Calculated properties

PET-OMat-S (machine-learned potential) predicts that a 2D slab of CrTiBr2Cl4 has an enthalpy of formation of -1.4 eV/atom.
GGA-PBEsol predicts that 3R-NbS2 (R3m) (remark: doubtful: it includes the strain energy of another functional's geometry) has an enthalpy of formation of -1.1 eV/atom. Experiment gives NbS2 (phase not stated) a formation enthalpy of -356 kJ/mol (298.15 K).
LDA gives rhombohedral PbBr2 (R-3m) (remark: doubtful: it includes the strain energy of another functional's geometry) an enthalpy of formation of -1.1 eV/atom. When PbBr2 (PbCl2 type, Pnma) is measured, the formation enthalpy is -66.2 kcal/mol, or -0.957 eV/atom (298 K).
GGA-PBEsol predicts that monoclinic NiPd2PtSi4 (Pm) has an enthalpy of formation of -0.6 eV/atom.